[r2SCAN+rVV10] RbCu3Se2 (R-3m), (11-26) surface (remark: perhaps lowered by a distortion): surface energy = 0.3 J/m2
[r2SCAN meta-GGA] Hg2VO3 (P-1): formation energy = -1.6 eV/atom
[r2SCAN meta-GGA] monoclinic Be2GeO4 (Pc): density = 3.93 g/cm³, cohesive energy = 5.66 eV/atom; vs measured: Be2GeO4 (R-3): density = 3.868 g/cm³
[r2SCAN meta-GGA] TiC4 (R-3m): density = 4.43 g/cm³, energy above competing phases = 744 meV/atom, cohesive energy = 6.68 eV/atom, states at Fermi level = 0.17 per eV per atom
[r2SCAN+rVV10] monoclinic Ba6IrO2 (C2/c): largest atomic moment = 0.02 μB, magnetisation = 0.02 T, size of the spin polarisation at Fermi level = 10 %
[r2SCAN+rVV10] In3SbTe2 (Immm): spin polarisation of the current, negative for the minority spin = 0.00 %, root-mean-square Fermi velocity = 11.66 10⁵ m/s, lowest plasma frequency of any direction = 5.45 eV, resistivity times mean free path = 17.3 10⁻¹⁶ Ω m², resistivity times mean free path, along the best axis = 14.8 10⁻¹⁶ Ω m², resistivity times mean free path, along the worst axis = 19.7 10⁻¹⁶ Ω m²
[an independent-particle absorption spectrum (r2SCAN, shifted to HSE06's gap)] hexagonal Mg3Al4C4S (P63/mmc), gap: HSE06, wavelength: 633, thickness: 500: computed height of the onset of absorption above the band gap = 1.36 eV, refractive index at 633 nm = 2.66, birefringence at 633 nm = 0.162
[r2SCAN meta-GGA] MnP-type WP (Pnma): bulk modulus = 230 GPa
[r2SCAN meta-GGA] orthorhombic Li2TaNbO4 (Pmma): net magnetic moment = 0.0 μB/atom
[r2SCAN+rVV10] triclinic Ag2VO2(AsO4) (P-1): net magnetic moment = 0.0 μB/atom
[r2SCAN meta-GGA] monoclinic LaTaO4: bulk modulus = 140 GPa
[r2SCAN+rVV10] orthorhombic CsLiYTe3(011) slab (Cmcm): surface energy = 0.2 J/m2
[HSE06 hybrid DFT] KCdCl3 (Pnma): computed band gap = 4.0 eV
[r2SCAN meta-GGA] tetragonal Ag2MgSnSe4 (I-4): net magnetic moment = 0.0 μB/atom
[r2SCAN+rVV10] tetragonal Sn2Sb (I41/amd): net magnetic moment = 0.0 μB/atom
[r2SCAN meta-GGA] Cu5CdSn2Te4Se4 (P-42m): net magnetic moment = 0.0 μB/atom